Calculated properties

orthorhombic ordered TiGe$_{0.5}$Si$_{1.5}$(001) (space group Pmma, #51) was studied in RPBE, where its adsorption energy of whole H2O in RPBE equals -0.06 eV. Within RPBE, tetragonal PdW$_{2}$Ta(001) (space group P4/nmm, #129) is found to have an adsorption energy of whole H2O in RPBE of -0.13 eV.